Calculated properties

Compound; System; Theory; Remark; Nuclear quadrupole coupling constant C_Q of ⁷¹Ga [MHz]
amorphous InGaZnO4 of low density (5.24 g/cm³); Ga atom (bonded to 4 O at 1.77 to 1.90 Å), defect-free, quenched sample 2; HSE06 on r²SCAN geometries; "such values missed their lab check; a learned potential made the glass"; -25.2